amorphous SiO2 surface with a coverage of 4.1 OH/nm², etch step (*O)2SiF2 + CH2F2(g) → (*O)SiF3 + *OCH2F (CH2F2 breaking the Si-O back bond; once the site has reacted with 1 HF), at the silicon atom that originally has 1.57 and 1.58 Å Si-F bonds and 1.60 and 1.61 Å Si-O bonds, losing the 1.61 Å bond, 1.45 nm² per cell by transition-state theory on rev-vdW-DF2//r²SCAN+rVV10 (remark: r2SCAN+rVV10 missed its lab check on barriers; one patch of a glass that a learned potential made; one site of one small amorphous model; the surface is metastable, as it has a lower form) → log10(r/s⁻¹) for barrier crossing per vacant site from the gas at 1 Torr and 25 °C -29.3, log10(r/s⁻¹) for barrier crossing per vacant site from the gas at 1 Torr and 250 °C -16.2, log10(r/s⁻¹) for barrier crossing per vacant site from the gas at 1 Torr and 600 °C -9.0, log10 k (k in s⁻¹, reaction from the adsorbed state, 25 °C) -25.6, log10 k (k in s⁻¹, reaction from the adsorbed state, 250 °C) -9.7, log10 k (k in s⁻¹, reaction from the adsorbed state, 600 °C) -1.2
Si(100)-(2×1), with one H on each dimer atom, etch step (*Si)2(*SiH)SiCl + H2O(g) → (*Si)2SiCl(OH) + *SiH2 (H2O breaking the Si-Si dimer bond), 1.18 nm² cell by transition-state theory on HSE06-D3(BJ)//r²SCAN+rVV10 (remark: r2SCAN+rVV10 missed its lab check on barriers) → log10(r/s⁻¹) for barrier crossing per vacant site from the gas at 1 Torr and 25 °C -16.4, log10(r/s⁻¹) for barrier crossing per vacant site from the gas at 1 Torr and 250 °C -8.4, log10(r/s⁻¹) for barrier crossing per vacant site from the gas at 1 Torr and 600 °C -4.0, log10 k (k in s⁻¹, reaction from the adsorbed state, 25 °C) -9.9, log10 k (k in s⁻¹, reaction from the adsorbed state, 250 °C) -0.9